Q: What does HSE06-D3(BJ)//r2SCAN+rVV10 give for the etch step (*Si)2(*SiH)SiCl + Cl(g) → Si-Cl-Si, with the radical bridging the two atoms whose bond has parted (Cl• breaking the Si-Si dimer bond) on Si(100)-(2×1) passivated with one H per dimer atom (two per dimer) (surface area of 1.18 nm² per cell) (remark: not checked against measurements; the product isn't quite the equation's; without the halogen atom's spin-orbit coupling)?
A: The reaction energy from the separated reactants to the product, at the best site found is -1.88 eV.

Q: What does r2SCAN+rVV10//rev-vdW-DF2 give for the reaction MoF2* + H* → MoF* + HF* on the Mo(110) surface (remark: this method puts whole depositions too far uphill)?
A: The reaction energy relative to isolated adsorbed species, without coadsorbate interactions is 2.13 eV.

Task: estimate the LAK on r2SCAN geometries result for an O atom (bonded to 2 In, 1 Ga and 1 Zn at 1.87 to 2.32 Å) in amorphous InGaZnO4 (cooled at 270 K/ps) (defect-free, quenched sample 2) (remark: such values missed their lab check; a learned potential made the glass).
Answer: oxygen-17 quadrupolar coupling C_Q 2.42 MHz

Task: estimate the transition-state theory on r2SCAN+rVV10 (no better than guessing on published processes) result for the initial uptake of SiHCl3 with no inhibitor on bare buckled-dimer Si(100)-p(2×2) vs a-SiO2 (4.1 OH/nm²) (precursor partial pressure 10 Pa) (remark: this method missed its lab check on sticking probabilities; first steps on ideal surfaces, not a film's selectivity; one patch of a glass that a learned potential made; the slab has a lower form; this approach missed its lab check on selectivity).
Answer: common logarithm of the uptake rate on bare Si normalized to that on SiO2 at 400 °C 4.4, common logarithm of the uptake rate on bare Si normalized to that on SiO2 at 500 °C 4.0 and common logarithm of the uptake rate on bare Si normalized to that on SiO2 at 600 °C 3.6